{"compound": "Ti2VO5", "space_group": "C2/c", "system": "neutral O vacancy (next to 3 Ti and 1 V), 32-atom cell, from the pure elements", "method": "r2SCAN+D3(BJ)", "remark": "doubtful: it includes the strain energy of another functional's geometry", "defect formation enthalpy ΔHf [eV]": 5.9}
{"compound": "Sc-Ru-In compound Sc3Ru2In3", "space_group": "P-62m, hexagonal", "system": "cadmium at the indium position (CdIn), on 1 of 9 sublattice sites", "method": "MACE-MPA-0 (machine-learned potential)", "substitution energy E_sub [eV]": 0.3}
{"compound": "Pb6CdSnS8 (lead cadmium tin sulfide)", "space_group": "P2/m, monoclinic", "system": "neutral tin-on-sulfur antisite (SnS) (next to 1 Cd and 5 Pb), 32-atom supercell, elemental reference states", "method": "DFT-r2SCAN", "defect formation enthalpy ΔHf [eV]": 3.2}
{"compound": "Hf2Zr3Sb3 (hafnium zirconium antimonide)", "space_group": "P63/mcm, hexagonal", "method": "DFT-HSE06", "D(E) averaged from about 0.4 eV below to about 0.4 eV above EF [states/eV per atom]": 0.689}
{"compound": "V3Al", "space_group": "P4/mmm", "system": "(110) surface, 8.6 Å film", "method": "DFT-r2SCAN", "vacuum work function [eV]": 4.8}
{"compound": "Au4ZnCdSi2Se8", "space_group": "Pm, monoclinic", "method": "DFT-HSE06", "theoretical density [g/cm³]": 6.592, "average nearest-neighbour interatomic distance [Å]": 2.367, "lattice parameter along the a axis [Å]": 6.774, "cell parameter along the b axis [Å]": 7.927, "c-axis lattice parameter [Å]": 7.758, "conventional-cell β [°]": 90.50}
{"compound": "InGa3AlSb5", "space_group": "Cm", "system": "(010) surface, 4.4 Å film", "method": "DFT-PBEsol", "valence band maximum below the vacuum level [eV]": 4.9}
{"compound": "Na5H4F", "space_group": "C2/m, monoclinic", "method": "r2SCAN+D3(BJ)-ATM", "conduction-band effective mass [mₑ]": 0.56}
{"compound": "Ga4Al2AsSb5", "space_group": "P1, triclinic", "method": "DFT-HSE06", "theoretical widest DOS gap near the Fermi level EF [eV]": 0.596, "theoretical highest occupied to lowest unoccupied eigenvalue gap [eV]": 0.596}
{"compound": "TiMnFe2Ir2Al2", "space_group": "P-4m2, tetragonal", "system": "ruthenium at the iron position (RuFe), on 1 of 8 sublattice sites", "method": "DFT-PBEsol", "D(E) averaged from about 0.4 eV below to about 0.4 eV above EF [states/eV per atom]": 0.484, "spin polarization near the Fermi level [%]": 76.91, "net μ_spin per cell [μB]": 12.03, "largest atomic spin magnetic moment [μB]": 2.764}
{"compound": "tetragonal diplatinum silicide", "system": "lead at the platinum position (PbPt), on 1 of 16 sublattice sites", "method": "DFT-HSE06", "D(E) averaged from about 0.4 eV below to about 0.4 eV above EF [states/eV per atom]": 0.251}
{"compound": "Nb3Ni5Sb5 (niobium nickel antimonide)", "space_group": "C2, monoclinic", "system": "manganese at the niobium position (MnNb) (site 1 of 2), on 1 of 6 sublattice sites", "method": "DFT (LDA)", "remark": "doubtful: it includes the strain energy of another functional's geometry", "substitution energy E_sub [eV]": 2.1}
{"compound": "HfZrSSe3", "space_group": "P2/m, monoclinic", "system": "chlorine at the selenium position (ClSe) (site 2 of 3), on 1 of 12 sublattice sites", "method": "rVV10", "remark": "doubtful", "net μ_spin per cell [μB]": 0.188, "largest atomic spin magnetic moment [μB]": 0.040}
{"compound": "Ta3TiV4Si4", "space_group": "I4mm", "method": "MS1", "D(E) averaged from about 0.4 eV below to about 0.4 eV above EF [states/eV per atom]": 0.475}
{"compound": "La-Au-Zn-Ga compound La2Au3Zn4Ga", "space_group": "P-4m2, tetragonal", "system": "neutral gold vacancy defect (VAu) (4-fold site), 30 atoms per supercell", "method": "DFT-HSE06", "D(E) averaged from about 0.4 eV below to about 0.4 eV above EF [states/eV per atom]": 0.488}
{"compound": "Zr-Ir-Pd compound ZrIr2Pd", "space_group": "P4/mmm, tetragonal", "system": "neutral iridium-on-zirconium antisite (IrZr), 32-atom supercell, elemental reference states", "method": "r2SCAN+SOC", "defect formation enthalpy ΔHf [eV]": 4.4}
{"compound": "Lu4SnGe3O14", "space_group": "R-3m", "method": "DFT-HSE06", "optical transition energy (median) [eV]": 11.40}
{"compound": "Sc-Co-Cu compound Sc3CoCu2", "space_group": "P4/mmm, tetragonal", "method": "r2SCAN+rVV10", "magnetization M [μB/atom]": 0.1}
{"compound": "ScAsS4", "space_group": "P-1, triclinic", "method": "r2SCAN+D3(BJ)", "conduction-band effective mass [mₑ]": 1.00}
{"compound": "Pt-In compound PtIn2", "space_group": "Fm-3m, cubic", "system": "(311) surface plane, 7.7 Å thick film", "method": "DFT-PBEsol", "D(E) averaged from about 0.2 eV below to about 0.2 eV above EF [states/eV per atom]": 0.517}
{"compound": "Pd2SnPbF12 (palladium tin lead fluoride)", "space_group": "R-3m, rhombohedral", "method": "BLYP", "remark": "doubtful: it includes the strain energy of another functional's geometry", "ΔEf [eV atom⁻¹]": -1.7}
{"compound": "LaRu4B4 (lanthanum ruthenium boride)", "space_group": "P42/n, tetragonal", "system": "calcium at the lanthanum position (CaLa), on 1 of 4 sublattice sites", "method": "DFT-HSE06", "substitution energy E_sub [eV]": 1.5}
{"compound": "YScO3 (yttrium orthoscandate)", "space_group": "Pmn21, orthorhombic", "lab value": "YScO3 (perovskite, Pnma): density 4.931 g/cm³ (from unit-cell volume)", "method": "DFT-r2SCAN", "theoretical density [g/cm³]": 5.181, "average nearest-neighbour interatomic distance [Å]": 2.174, "lattice parameter along the a axis [Å]": 3.163, "cell parameter along the b axis [Å]": 6.036, "c-axis lattice parameter [Å]": 12.21, "mean nearest-neighbour (NN) distance of scandium for a coordination number of 7 [Å]": 2.232}
{"compound": "V4GaGeC2", "space_group": "P-6m2", "method": "DFT-r2SCAN", "V/N [Å^3/atom]": 12}
{"compound": "Mo-Ru-Ni compound Mo2Ru3Ni", "space_group": "P-6m2, hexagonal", "system": "(11-20) surface plane, 8.2 Å thick film", "method": "DFT-HSE06", "magnetization M [μB/atom]": 0.3}
{"compound": "Sr-Zn-In compound Sr4ZnIn3", "space_group": "P4/mmm, tetragonal", "method": "SOGGA", "remark": "doubtful: it includes the strain energy of another functional's geometry", "ΔEf [eV atom⁻¹]": -0.3}
{"compound": "MnSe (manganese monoselenide)", "space_group": "I-4m2, tetragonal", "system": "neutral native selenium interstitial (Se_{i}), 32 atoms per supercell", "method": "DFT-PBEsol", "net μ_spin per cell [μB]": 0.000, "largest atomic spin magnetic moment [μB]": 4.074}
{"compound": "Cd3Zn2SeTe4", "space_group": "Cm, monoclinic", "method": "DFT-HSE06", "theoretical Eg [eV]": 1.4}
{"compound": "Ca-Y-Au compound Ca2Y2Au3", "space_group": "R-3m, rhombohedral", "system": "neutral yttrium vacancy defect (VY), 28 atoms per supercell", "method": "rVV10", "D(E) averaged from about 0.4 eV below to about 0.4 eV above EF [states/eV per atom]": 0.756}
{"compound": "Rb2SiS3", "space_group": "C2/m, monoclinic", "system": "cesium at the rubidium position (CsRb) (5-fold site), on 1 of 12 sublattice sites", "method": "DFT-r2SCAN", "substitution energy E_sub [eV]": -0.1}
{"compound": "Zr6CO2", "space_group": "P-31m, trigonal", "method": "vdW-DF3-opt1", "V/N [Å^3/atom]": 16}
{"compound": "Pt7Cu2", "space_group": "P-31m", "system": "Ni substituting for Cu, 1 in 6", "method": "DFT-r2SCAN", "lattice parameter along the a axis [Å]": 4.740, "c-axis lattice parameter [Å]": 6.740, "average bond length at the dopant site (12 nearest neighbors) [Å]": 2.712, "per-atom volume change ΔV/V0 [%]": -0.005}